Computed values

When the band of the Si-O stretch of O bonded to Hf and Si (mixed with the symmetric Hf-O stretch of O bonded to Hf and Si; motion of the slab's own bonds; the higher in wavenumber of 2 such; one mode per cell) at the reacting site before the step O-H* + (O)2HfCl2* → (O)3HfCl* + HCl (earlier: HfCl4 binds at O-H and loses Cl as HCl, then the grafted group loses Cl as HCl to another O-H) on amorphous SiO2 with 4.1 OH per nm² (1.5 nm² cell) is calculated with r2SCAN+rVV10 (remark: one small patch, and a learned potential made the glass), the bond length averaged over the stretching bonds is 1.597 Å, the Cartesian interatomic force constant along the bond is 27.8 eV/Å² and the fraction of the band's vibrational character from the assigned motion is 54 %.
When the band of the symmetric Si-H stretch of SiH2 bonded to Cl and Si (one mode per cell) at the reacting site after the step SiH2Cl2(g) → SiH2Cl* + Cl* (at the two atoms of one dimer (bare Si and bare Si)) on otherwise H-passivated Si(001)-(2×1) surface (2.4 nm² cell) is calculated with DFT (PBEsol) (remark: the product may have lower forms), the bond length averaged over the stretching bonds is 1.499 Å.